With WC, we obtain for SnCu (space group Cmcm) (remark: doubtful: it includes the strain energy of another functional's geometry) an energy relative to the P63/mmc structure of 59.61 meV/atom.
With HSE12s+SOC, we obtain for Hf2InN (hafnium indium nitride) (space group #160) (remark: doubtful: it includes the strain energy of another functional's geometry) an energy relative to the P63/mmc structure of 17.60 meV/atom.
Calculations on magnesia (space group #221) with AM05 (remark: doubtful: it includes the strain energy of another functional's geometry) yield an energy relative to the P63/mmc structure of 678.9 meV/atom.
With DFT-PBEsol, we obtain for alpha-copper gallium oxide an energy relative to the P63/mmc structure of -0.08 meV/atom.
With hybrid DFT (HSE06), we obtain for boron nitride (space group #42) (remark: doubtful: it includes the strain energy of another functional's geometry) an energy relative to the P63/mmc structure of 1.02 meV/atom.
With DFT (LDA), we obtain for RhAl3 (space group Pm-3n) (remark: doubtful: it includes the strain energy of another functional's geometry) an energy relative to the P63/mmc structure of 47.92 meV/atom.
Calculations on rock-salt barium monoxide (space group #225) with r2SCAN-L yield an energy relative to the P63/mmc structure of -19.91 meV/atom.
With RPA@r2SCAN, we obtain for HfZrN2 (hafnium zirconium nitride) (space group #123) an energy relative to the P63/mmc structure of 60.39 meV/atom.
With hybrid DFT (HSE06), we obtain for intermetallic AuSn (space group #221) (remark: doubtful: it includes the strain energy of another functional's geometry) an energy relative to the P63/mmc structure of 179.3 meV/atom.
With hybrid DFT (HSE06), we obtain for Hf2GaC (hafnium gallium carbide) (space group #166) (remark: doubtful: it includes the strain energy of another functional's geometry) an energy relative to the P63/mmc structure of 28.01 meV/atom.
Calculations on MgHf2C (magnesium hafnium carbide) (space group #166) with hybrid DFT (HSE06) (remark: doubtful: it includes the strain energy of another functional's geometry) yield an energy relative to the P63/mmc structure of -15.85 meV/atom.
With RPA@r2SCAN, we obtain for Ti2CAs (space group R3m) an energy relative to the P63/mmc structure of 58.48 meV/atom.